DFT results

We ran HSE06 ΔSCF on r²SCAN geometries on the S(O)–Nb(Hf) pair in monoclinic HfO2 (P2_1/c) (charge +1, on the O site with 3 Hf at 2.04 to 2.14 Å, atom: S with 1 Nb at 2.32 Å, 4 Hf at 2.41 to 3.19 Å and 9 O at 2.64 to 2.99 Å, part of the defect) (remark: such values missed their lab check, which had only other elements) and found that its core-level S 2p binding-energy shift (relative to S on O's site at charge 0) is 0.52 eV.